First-principles data

Compound, Symmetry, System, Method, Remark, E_f [eV]
tetragonal Sc3RuAl2, No. 123, "neutral scandium-on-ruthenium antisite defect, 24-atom cell, from the pure elements", GGA-PBEsol, -, 2.25
SrNiSn2Ge, I4mm, "neutral Ni-on-Ge antisite, 25-atom cell, from the pure elements", GGA-PBEsol, -, 1.00
rhombohedral Y8As3PS3, No. 166, "neutral phosphorus self-interstitial, 30-atom cell, from the pure elements", r²SCAN, -, -4.13
orthorhombic MgZn3SeTe3, No. 25, "neutral zinc-on-magnesium antisite defect, 32-atom cell, from the pure elements", r²SCAN, -, 1.14
Mg2ScZn9, C2/m, "neutral Sc-on-Mg antisite, 36-atom cell, from the pure elements", GGA-PBEsol, -, -1.08
monoclinic Ca3Au9Sn2, No. 12, "neutral helium at an interstitial site, 28-atom cell, from the pure elements", r2SCAN+SOC, doubtful: it includes the strain energy of another functional's geometry, 1.11
monoclinic Sc2Pd5Au5, No. 12, "neutral missing gold atom (next to 2 Au, 8 Pd and 2 Sc), 36-atom cell, from the pure elements", r2SCAN+SOC, doubtful: it includes the strain energy of another functional's geometry, 1.69
cubic CaPtP, No. 198, "neutral missing phosphorus atom, 24-atom cell, from the pure elements", HSE06, doubtful: it includes the strain energy of another functional's geometry, 2.99
Hf2VS4Te2, -, "neutral V-on-Te antisite in a sheet, 27-atom cell, from the pure elements", r2SCAN+D3(BJ), doubtful: it includes the strain energy of another functional's geometry, 2.70
tetragonal RhPt4Al5, No. 83, "neutral missing aluminum atom (14-fold site), 30-atom cell, from the pure elements", GGA-PBEsol, -, 1.80
Zn2GeSi2O8, P-1, "neutral Si vacancy, 26-atom cell, from the pure elements", GGA-PBEsol, doubtful: it relaxed to a cell whose proportions differ from the given one's by over 8%, 12.21
Hf3Co2Ni2Si5, Pmm2, "neutral Hf vacancy (site 2 of 2), 24-atom cell, from the pure elements", r²SCAN, doubtful, 3.04
orthorhombic Ti5Pt5Ge3Si2, No. 44, "neutral missing platinum atom (site 2 of 3), 30-atom cell, from the pure elements", vdW-DF2, doubtful: it includes the strain energy of another functional's geometry, 1.87
monoclinic Ag3PtF7, No. 8, "neutral platinum-on-silver antisite defect (8-fold site), 33-atom cell, from the pure elements", BLYP, doubtful: it includes the strain energy of another functional's geometry, 2.74
monoclinic PbCd5S6, No. 6, "neutral sulfur self-interstitial, 24-atom cell, from the pure elements", GGA-PBEsol, -, 1.81
Nb2Mo3S7Se3, -, "neutral missing sulfur atom (site 6 of 7) in a sheet, 30-atom cell, from the pure elements", r²SCAN, -, 3.05
Sc3PtC, Imma, "neutral Sc-on-Pt antisite, 30-atom cell, from the pure elements", HSE06, doubtful: it includes the strain energy of another functional's geometry, 3.73
tetragonal CsNaSe, No. 129, "neutral hydrogen at an interstitial site, 24-atom cell, from the pure elements", GGA-PBEsol, -, 1.62
Zr2RuPt3Si4, P-4m2, "neutral Ru-on-Pt antisite (4-fold site), 30-atom cell, from the pure elements", PET-OMat-S (machine-learned potential), -, 0.71
orthorhombic Zn7SSe6, No. 44, "neutral missing selenium atom (site 3 of 3), 28-atom cell, from the pure elements", optB88-vdW, doubtful: it includes the strain energy of another functional's geometry, 3.50
SnGe3SeTe3, Cm, "neutral Te-on-Se antisite, 48-atom cell, from the pure elements", HSE06, -, 0.20
rhombohedral RbInBiH, No. 160, "neutral missing bismuth atom, 32-atom cell, from the pure elements", GGA-PBEsol, -, 1.78
monoclinic NbWCrN3, No. 8, "neutral missing tungsten atom, 24-atom cell, from the pure elements", GGA-PBEsol, -, 2.41
rhombohedral Pd3SbO8, No. 166, "neutral hydrogen at an interstitial site, 24-atom cell, from the pure elements", GGA-PBEsol, -, -0.93